Calculated properties

Q: What does r²SCAN give for TiZrSi4 (space group P2/c, no. 13)?
A: The smallest interatomic separation is 2.520 Å.

Q: What does r²SCAN give for a (1 1 0)-oriented surface of Heusler SnCo2V (4.2-Å-thick slab) (remark: doubtful)?
A: The net spin moment is 0.2 Bohr magnetons per atom.

Task: estimate the PET-OMAD-S (machine-learned potential) result for a gallium dopant on an indium site (GaIn) in Heusler InAu2Lu (1 out of 8).
Answer: substitution energy 0.2 eV

Q: What does HSE06@PBE give for a (0 0 1)-oriented surface of tetragonal γ-AlLiO2 (6.3-Å-thick slab)?
A: The calculated smallest direct gap is 5.466 eV.